Ga2InP2Sb [Cm] / r²SCAN / hole mass (harmonic mean over directions) 0.141 m_e
PdNiCuIn2 [P3m1], Ag substituting for Pd (next to 4 Cu, 4 In and 3 Ni), 16.7% Ag / mBEEF / density of states within about 0.4 eV of the Fermi level 0.464 states/eV per atom
ordered ReS0.5Se0.5Te [P-1], two-dimensional (2D) nanosheet, number of layers: 1 / DFT-LDA (remark: doubtful: it includes the strain energy of another functional's geometry) / formation energy -0.3 eV/atom
ScSr2SbO6 [C2/m], neutral O vacancy (VO) (4-fold site), 30-atom supercell, elemental reference states / r²SCAN / formation energy 4.5 eV
K3RbNa2Ir2Br12 [Cm] / DFT-LDA (remark: doubtful: it includes the strain energy of another functional's geometry) / formation energy -1.5 eV/atom
Ag2Se3STa2O14 [Pm] / rev-vdW-DF2 (remark: doubtful) / hole mass (harmonic mean over directions) 4.987 m_e
RhWNb14 [Cmmm] / DFT-LDA / density of states within about 0.4 eV of the Fermi level 1.076 states/eV per atom
Mo3TaGe7Si [Pm] / DFT-LDA / density of states within about 0.4 eV of the Fermi level 0.247 states/eV per atom